SrTiO3 in Amm2
functional: DD-r2SCANH with spin-orbit coupling
calculated band gap: 3.88 eV
measured: SrTiO3 (cubic perovskite): band gap 3.25 eV (indirect)

ilmenite lithium niobate
functional: PBEsol, with the gap widened to HSE06's
electronic permittivity with the gap widened to HSE06's: 4.0
static permittivity with the gap widened to HSE06's: 22.5